Computed values

| Compound | Symmetry | System | Theory | Remark | Result |
|---|---|---|---|---|---|
| fluorite CaF2 | - | Ar diffusing interstitially, path: the lowest for long-range travel, charge 0 | DFT-r2SCAN | not checked against measurements | migration barrier at a hydrostatic volume change of -1.5% 1.053 eV; migration barrier at a hydrostatic volume change of +1.5% 0.998 eV; migration barrier at -2% biaxial strain in the (001) plane in the most favourable orientation 1.043 eV; migration barrier at +2% biaxial strain in the (001) plane in the most favourable orientation 0.939 eV; migration barrier at -1% strain under uniaxial stress along [110] in the most favourable orientation 0.975 eV; migration barrier at +1% strain under uniaxial stress along [110] in the most favourable orientation 0.964 eV |
| rutile SnO2 | P42/mnm | vacancy-assisted diffusion of substitutional Zr on Sn sites, path: the lowest for long-range travel, charge -4 | DFT-r2SCAN | not checked against measurements | migration barrier at a hydrostatic volume change of -1.5% 3.364 eV; migration barrier at a hydrostatic volume change of +1.5% 3.458 eV; migration barrier at -2% biaxial strain in the (001) plane 3.228 eV; migration barrier at -1% strain under uniaxial stress along [100] in the most favourable orientation 3.327 eV; migration barrier at +1% strain under uniaxial stress along [100] in the most favourable orientation 3.344 eV |